DFT results

Compound	System	Theory	Remark	Minimum bond distance r_min(Ta–Ta) [angstrom]	Maximum Ta–Ta bond length [angstrom]	Ta(surface)-S(adsorbate) bond distance [angstrom]
clean Ta(110) surface	surface Ta atom (bonded to 10 Ta, and to S of the adsorbate; level with the adsorbate-free surface's top heavy atom; one of 3 alike) beside reacted EtSH (split into C2H5S (on Ta) and H (on Ta)), coverage = 0.81/nm2	r2SCAN+rVV10	other products may be lower	2.74	3.72	2.42